ZrF4(100) in the β phase, reaction Zr* + 4 F* + SiCl4(g) → Zr vacancy + ZrF3Cl(g) + SiFCl3(g) at a top Zr atom (originally bonded to 6 F), periodic surface cell, 1.54 nm² in area | HSE06-D3(BJ)//r2SCAN+rVV10 (remark: r2SCAN+rVV10 missed its lab check on which materials etch) | energy of the overall reaction per atom removed 2.81 eV
an adlayer of CH2CHCH2 on Co/Si-terminated CoSi(100), 1.17 nm² cell | optB88-vdW//rev-vdW-DF2 (remark: not checked against measurements) | average formation energy per adsorbate with respect to CH4 and H2 gases, 0.9 adsorbates/nm² 1.83 eV | average formation energy per adsorbate with respect to CH4 and H2 gases, 1.7 adsorbates/nm² 1.84 eV | average formation energy per adsorbate with respect to CH4 and H2 gases, 2.6 adsorbates/nm² 1.90 eV | average formation energy per adsorbate with respect to CH4 and H2 gases, 3.4 adsorbates/nm² 1.95 eV | average formation energy per adsorbate with respect to CH4 and H2 gases, 4.3 adsorbates/nm² 2.13 eV | average formation energy per adsorbate with respect to CH4 and H2 gases, 5.1 adsorbates/nm² 2.43 eV
clean Au(111), ordered monolayer of the thiol C8H18S (R-SH → RS* + ½ H2, R = octyl) | BEEF-vdW on rev-vdW-DF2 geometries (remark: not checked against measurements; without the metal adatoms that real thiolates bind; without the herringbone reconstruction; a small difference, which magnifies errors) | incremental reaction energy per added molecule (3.92 → 4.58 nm⁻², negative if exothermic) -0.6 eV | incremental reaction energy per added molecule (4.58 → 5.49 nm⁻², negative if exothermic) 1.4 eV
Si52N56H16 supercell representing Si-rich amorphous SiN:H with 13 at% H, reaction Si-Si + H2O → Si-OH + H-Si of one molecule with one Si-Si bond, at a 2.34 Å bond chosen as representative, where the Si under attack is bound to 3 N and 1 Si and the departing Si to 2 N and 2 Si, the latter's back bonds at 98°, 118° and 121° to the bond | transition-state theory on r2SCAN+rVV10 (remark: not checked against measurements; the glass is a bond-switching model; may be several orders of magnitude too high; leaves out any barrier to the bond's final parting; no tunnelling or back reaction) | log10(k/s⁻¹) at 25 °C, with the molecule already next to the bond -1.1 | reaction rate per bond at 25 °C in equilibrium with a gas reservoir at 1 bar (log10 of the value in s⁻¹) -21.8
amorphous mixed oxide of indium, gallium and zinc in the atomic proportions 1:4:1, Zn atom (bonded to 4 O; to 5 O without the defect; 2.92 Å from the defect) at interstitial H (charge -1; as a hydroxyl; nearest metals Ga at 2.6 Å, In at 2.7 Å, In at 2.8 Å, In at 2.9 Å and Zn at 2.9 Å) | HSE06 on r2SCAN geometries (remark: such values missed their lab check; a learned potential made the glass; metals trap two of the electrons, and in HSE06 such forms are almost never as stable as charge +1; includes a lasting rearrangement of the glass) | electric quadrupole interaction constant C_Q(⁶⁷Zn) 21.4 MHz
wurtzite AlN, La-on-Al substitution, atoms exchanged with reservoirs of the pure elements | hybrid DFT (HSE06) (remark: a hybrid suits this metal reservoir poorly; not checked against measurements) | midgap formation energy 3.22 eV | lowest-formation-energy charge state at midgap 0.00 e | defect formation energy at the valence band maximum (q = +1) 2.64 eV | defect formation energy at the valence band maximum (q = 0) 3.22 eV
hydroxylated α-cristobalite SiO2(101) (single silanols, 4.9 OH/nm²), band of the N-C stretch of CH3 bonded to N (mixed with the skeletal bend at Hf bonded to three N and two O; N-C stretch of CH2 bonded to C and N; one mode per cell) at the reacting site after the step O-H* + Hf(NEtMe)4 → O-Hf(NEtMe)3* + HNEtMe, computational cell 1.6 nm² in area | r2SCAN+rVV10 (remark: not checked against measurements; the product may have lower forms) | absolute IR intensity A per cell (E-field perpendicular to the surface) 13 km/mol
Ru(0001)-(2×2) with 0.25 ML of O in hcp sites, surface Ru atom (bonded to O and 9 Ru, and to Ge of the adsorbate; 1.1 Å below the adsorbate-free surface's top heavy atom) beside reacted GeH4 (split into GeH3 (on Ru) and H (on Ru)), adsorbed at an areal density of 0.99/nm² | PBEsol ΔSCF on r2SCAN+rVV10 geometries (remark: its lab check passed, but had no case like this; other products may be lower) | binding energy Eb of the ruthenium 3d5/2 level with respect to the Fermi energy after calibration to one experimental line 280.01 eV | ΔBE(Ru 3d5/2) vs. the substrate peak 0.02 eV
otherwise clean Si(001)-(2×1) with one subsurface C atom directly below the reaction site, reaction H* + H* → H2(g) (recombinative desorption) at neighbouring atoms of two dimers in one row (Si-H and Si-H), slab model with a 2.36 nm² lateral cell | transition-state theory on RPBE//r2SCAN+rVV10 (remark: r2SCAN+rVV10 missed its lab check on barriers; a bare dimer is flat rather than buckled in some state; a state with two lone dangling bonds may have a lower, spin-polarized form) | log10 of the rate constant in s⁻¹ at 400 °C -4.5 | log10 of the rate constant in s⁻¹ at 600 °C -0.4 | log10 of the rate constant in s⁻¹ at 800 °C 2.3 | log10 of the rate constant in s⁻¹ at 1000 °C 4.1
bare rutile SnO2(110), ligand transfer O* + Hhfac → O-H* + hfac*, which hands hfac to a top Sn atom (originally bonded to 5 O), 1.29 nm² cell | RPBE//r2SCAN+rVV10 (remark: not checked against measurements; sensitive to the slab's thickness) | reactant adsorption energy before reaction (negative means binding) 0.40 eV | product energy with respect to the separated reactants -0.92 eV
amorphous TiO2 with 4.1 OH per nm², reaction Ru(tmm)(CO)3 → Ru(tmm)(CO)2* + CO (Ru(tmm)(CO)3 = tricarbonyl(trimethylenemethane)ruthenium) at a full inhibitor layer of acetylacetone (enol) (bound by Hacac + OH* → C5H7O2* + H2O; 2.0 per nm²), less one molecule per cell,, 1.46 nm² cell | optB88-vdW//r2SCAN+rVV10 (remark: not checked against measurements; from a constrained structure, not a true saddle; one patch of a glass that a learned potential made) | ETS − E(separated reactants) 0.88 eV | energy barrier with respect to the adsorbed state 1.85 eV | ΔETS, inhibited minus uninhibited surface, each at its best site 0.16 eV
interstitial Ga atom in hydrogenated amorphous carbon (a-C:H) containing 36 at.% H, +1 charge state, Fermi level at the middle of the gap, averaged over supercells using the most stable site in each | DD-PBE0 on r2SCAN geometries (remark: not checked against measurements; the glass is a bond-switching model; the glass settled further in some cells) | formation energy with μ_Ga set to the energy of an isolated Ga atom 0.11 eV
monoclinic ZrO2 (P2_1/c), Pt-on-Zr substitution | DD-RSH-CAM | shortest Pt–O separation, defect charge +2 1.91 Å | displacement of Pt from the lattice site in charge state +2 0.08 Å | shortest Pt–O separation, defect charge +1 1.95 Å | displacement of Pt from the lattice site in charge state +1 0.35 Å | shortest Pt–O separation, defect charge 0 1.94 Å | displacement of Pt from the lattice site in charge state 0 0.31 Å
clean Si(111)-(2×2) with adatoms, neutral P atom on Si's site, slab model with a 1.54 nm² lateral cell | r2SCAN+rVV10 | mean length of the P atom's bonds to the host (in an adatom's place) 2.47 Å | mean length of the P atom's bonds to the host (in the top atomic layer (a site that bears an adatom)) 2.41 Å | mean length of the P atom's bonds to the host (in the top atomic layer (a threefold site)) 2.29 Å | ⟨d(P–host)⟩ for P in atomic layer 2 2.37 Å | average P–host bond length for P in the third atomic layer 2.30 Å | average P–host bond length for P in the sixth atomic layer 2.33 Å
the gas-phase dissociation Mo(CO)(CNMe) → Mo(CNMe) + CO, CNMe: methyl isocyanide | CCSD(T)//ωB97X-D3(BJ) (remark: not checked against measurements; some of this molecule's thresholds have a large triples correction; a ground state's spin is unsure) | bond strength (BDE, 0 K) 1.50 eV
TaN(001)/amorphous Al2O3/TaN(001) with an excess of 4.8 O atoms nm⁻², Ta atom (bonded to 1 O at 1.85 Å and 5 N at 2.06 to 2.31 Å; in the electrode's outer plane) in a stack | PBEsol ΔSCF on r2SCAN geometries (remark: atoms' shifts narrowly missed their lab check; one small model of the interface; the stack has a lower, rebuilt form) | shift in Ta 4f core-electron binding energy (CEBE) on going from TaF5 gas (vacuum-level zero) to the solid (Fermi-level zero) -10.67 eV | Ta 4f chemical shift from the mean binding energy in the electrode interior 0.61 eV | initial-state Ta 4f CLS (vs. electrode interior average) 0.41 eV | final-state effect on the tantalum 4f binding energy relative to the average inside the electrode 0.20 eV